DFT results

crystal, space group, method, result
AlPS4, P222, rev-vdW-DF2, density 2.06 g/cm³; energy above competing phases 26 meV/atom
pyrite-type silicon diphosphide, "Pa3̄, no. 205", DFT (r2SCAN), density 3.19 g/cm³; energy above competing phases 14 meV/atom; cohesive energy 3.96 eV/atom; states at Fermi level 0.12 per eV per atom